DFT results

## tetragonal Fe₇Zn (#139)
r2SCAN results
DOS at E_F: 0.64 per eV per atom

## orthorhombic Co₄Ir₃ (#71)
r2SCAN results
⟨V_Bader⟩(Co): 9.9 Å³
⟨V_Bader⟩(Ir): 16.1 Å³

## hexagonal ScMgZn₄ (#191)
r2SCAN results
E_form: -0.29 eV atom⁻¹

## EuRu2Si2 (I4/mmm), 151Eu Mössbauer spectrum
r2SCAN results
Eu isomer shift δ (vs. EuF₃): -6.2 mm/s
signed quadrupole coupling constant (QCC) of Eu: -24.61 mm/s
electric field gradient (EFG) V_zz at europium nuclei: -19.6 ×10²¹ V/m²
electric field gradient asymmetry η at the europium nucleus: 0.00

## La3SnSb (Cmmm)
r2SCAN+rVV10 results
R at λ = 450 nm: 42 %
R at λ = 550 nm: 45 %
R at λ = 633 nm: 45 %
R at λ = 650 nm: 46 %

## LiBaSbS3 (Pbam)
r2SCAN+rVV10 results
mean Bader effective charge Q_B of Li: 0.88 e
mean Bader effective charge Q_B of Ba: 1.51 e
mean Bader effective charge Q_B of Sb: 1.15 e
mean Bader effective charge Q_B of S: -1.18 e

## TiCoRhCu (Pmmm)
r2SCAN results
shortest Co–Cu bond length: 2.58 Å
shortest Ti–Rh bond length: 2.58 Å

## cubic Y₃Au₃Bi₄ (#220)
r2SCAN+rVV10 results
stiffness coefficient c11: 130 GPa
stiffness coefficient c12: 56.3 GPa
stiffness coefficient c44: 40.6 GPa